DFT results

loss of one H atom from adsorbed CHOH to the Ru(0001) surface, leaving COH* and H* by harmonic transition-state theory on RPBE//rev-vdW-DF2 (remark: the saddle is mainly another motion than the bond's breaking) => log10(k1/s⁻¹), forward step, T = 200 °C 11.5, log10(k1/s⁻¹), forward step, T = 300 °C 11.8, log10(k1/s⁻¹), forward step, T = 400 °C 12.0, log10(k_rev/s⁻¹) at 300 °C, per site at unit coverages 1.4
the reaction Mo((CH3)3CN)2Cl2* + Al(CH3)2* → Mo((CH3)3CN)2Cl* + Al(CH3)2Cl* on Mo(110) by harmonic transition-state theory on optB88-vdW//rev-vdW-DF2 (remark: the same calculation in rev-vdW-DF2 missed its lab check on barriers; a lower path, on which other bonds change too, may exist; the barrier may be far too high, as the path may not begin at the reactant's lowest pose; further bonds break past the saddle) => log10 of the site-normalized forward rate constant in s⁻¹ at unit coverages, 200 °C 5.7, log10 of the site-normalized forward rate constant in s⁻¹ at unit coverages, 300 °C 6.9, log10 of the site-normalized forward rate constant in s⁻¹ at unit coverages, 400 °C 7.7, log10(k_rev/s⁻¹) at 300 °C, per site at unit coverages 10.1
formation of cyclo[CH2CH2CH2CH2CH]* and H* from cyclo[CH2CH2CH2CH2CH2]* on the Rh(111) facet by harmonic transition-state theory on rev-vdW-DF2 (remark: this method missed its lab check on barriers) => log10(k1/s⁻¹), forward step, T = 200 °C 7.2, log10(k1/s⁻¹), forward step, T = 300 °C 8.2, log10(k1/s⁻¹), forward step, T = 400 °C 8.8, log10(k_rev/s⁻¹) at 300 °C, per site at unit coverages 7.4, log10 of the reactive sticking coefficient at 300 °C -2.3
IrI* dissociation to Ir* + I* at the Al/Ir-terminated IrAl(110) surface by harmonic transition-state theory on optB88-vdW//rev-vdW-DF2 (remark: the same calculation in rev-vdW-DF2 missed its lab check on barriers) => log10(k1/s⁻¹), forward step, T = 200 °C 8.6, log10(k1/s⁻¹), forward step, T = 300 °C 9.3, log10(k1/s⁻¹), forward step, T = 400 °C 9.8, log10(k_rev/s⁻¹) at 300 °C, per site at unit coverages 11.1
the reaction SiH2CH3* → CH3* + SiH2* on Si-terminated HfSi(210) (axes b < c < a) by harmonic transition-state theory on r2SCAN+rVV10//rev-vdW-DF2 (remark: the same calculation in rev-vdW-DF2 missed its lab check on barriers; the barrier may be far too high, as the path may not begin at the reactant's lowest pose) => log10(k1/s⁻¹), forward step, T = 200 °C -0.6, log10(k1/s⁻¹), forward step, T = 300 °C 1.7, log10(k1/s⁻¹), forward step, T = 400 °C 3.4, log10(k_rev/s⁻¹) at 300 °C, per site at unit coverages 8.1
*C2H2 → *CHC + *H on the Al/Ni-terminated NiAl(110) facet by harmonic transition-state theory on rev-vdW-DF2 (remark: this method missed its lab check on barriers) => log10(k1/s⁻¹), forward step, T = 200 °C -0.3, log10(k1/s⁻¹), forward step, T = 300 °C 2.1, log10(k1/s⁻¹), forward step, T = 400 °C 3.8, log10(k_rev/s⁻¹) at 300 °C, per site at unit coverages 4.8, log10 of the reactive sticking coefficient at 300 °C 0.0
the reaction Mo(NH3)Cl5* → Mo(HCl)(NH2)Cl4* on Mo/N-terminated β-Mo2N(001) by harmonic transition-state theory on optB88-vdW//rev-vdW-DF2 (remark: the same calculation in rev-vdW-DF2 missed its lab check on barriers; only an estimate, as no saddle converged) => log10(k1/s⁻¹), forward step, T = 200 °C -8.3, log10(k1/s⁻¹), forward step, T = 300 °C -4.5, log10(k1/s⁻¹), forward step, T = 400 °C -1.8
dissociation step *Co(CH2CHCH2)(CO)2 → *Co(CO)2 + *CH2CHCH2 on the (110) facet of CoAl terminated by both Al and Co by harmonic transition-state theory on r2SCAN+rVV10//rev-vdW-DF2 (remark: the same calculation in rev-vdW-DF2 missed its lab check on barriers; the energy of spin polarization is rev-vdW-DF2's; no saddle was found on the path; the slab's lower magnetic state isn't used) => log10(k1/s⁻¹), forward step, T = 200 °C 4.1, log10(k1/s⁻¹), forward step, T = 300 °C 5.8, log10(k1/s⁻¹), forward step, T = 400 °C 7.0, log10(k_rev/s⁻¹) at 300 °C, per site at unit coverages 5.1
reaction Mo(OH)* + H* → Mo* + H2O* on Si-terminated hexagonal MoSi2(10-11) by harmonic transition-state theory on RPBE//rev-vdW-DF2 (remark: the saddle is only one stage's, and another may be higher; DFT didn't follow the whole path) => log10 of the site-normalized forward rate constant in s⁻¹ at unit coverages, 200 °C -8.1, log10 of the site-normalized forward rate constant in s⁻¹ at unit coverages, 300 °C -4.5, log10 of the site-normalized forward rate constant in s⁻¹ at unit coverages, 400 °C -2.0, log10(k_rev/s⁻¹) at 300 °C, per site at unit coverages 10.2
the reaction CH2* → CH* + H* on Si-terminated CoSi2(111) by harmonic transition-state theory on RPBE//rev-vdW-DF2 => log10(k1/s⁻¹), forward step, T = 200 °C -3.6, log10(k1/s⁻¹), forward step, T = 300 °C -0.7, log10(k1/s⁻¹), forward step, T = 400 °C 1.4, log10(k_rev/s⁻¹) at 300 °C, per site at unit coverages 6.4
reaction C6H6* → cyclo[CCHCHCHCHCH]* + H* on N/Ti-terminated TiN(100) by harmonic transition-state theory on RPBE//rev-vdW-DF2 (remark: the reactant is unbound in this method, so this means little) => log10(k1/s⁻¹), forward step, T = 200 °C -0.1, log10(k1/s⁻¹), forward step, T = 300 °C 2.1, log10(k1/s⁻¹), forward step, T = 400 °C 3.6
the reaction IrCl3* + H* → IrCl2* + HCl* on Ir(111) by harmonic transition-state theory on r2SCAN+rVV10//rev-vdW-DF2 (remark: the same calculation in rev-vdW-DF2 missed its lab check on barriers; only an estimate, as no saddle converged) => log10 of the site-normalized forward rate constant in s⁻¹ at unit coverages, 200 °C 2.1, log10 of the site-normalized forward rate constant in s⁻¹ at unit coverages, 300 °C 4.2, log10 of the site-normalized forward rate constant in s⁻¹ at unit coverages, 400 °C 5.7
reaction cyclo[CH2CHCHCHCHCH]* → C6H6* + H* on Si-terminated C49-TiSi2(021) (axes a < c < b) by harmonic transition-state theory on optB88-vdW//rev-vdW-DF2 (remark: the same calculation in rev-vdW-DF2 missed its lab check on barriers; the surface itself rearranges) => log10(k1/s⁻¹), forward step, T = 200 °C 5.7, log10(k1/s⁻¹), forward step, T = 300 °C 7.3, log10(k1/s⁻¹), forward step, T = 400 °C 8.4
elementary step Rh(PF3)2* + AlH3Cl* → RhH(PF3)2* + AlH2Cl* on Al/Rh-terminated RhAl(110) by harmonic transition-state theory on r2SCAN+rVV10//rev-vdW-DF2 (remark: the same calculation in rev-vdW-DF2 missed its lab check on barriers; only an estimate, as no saddle converged) => log10 of the site-normalized forward rate constant in s⁻¹ at unit coverages, 200 °C -6.4, log10 of the site-normalized forward rate constant in s⁻¹ at unit coverages, 300 °C -3.1, log10 of the site-normalized forward rate constant in s⁻¹ at unit coverages, 400 °C -0.7, log10(k_rev/s⁻¹) at 300 °C, per site at unit coverages -6.8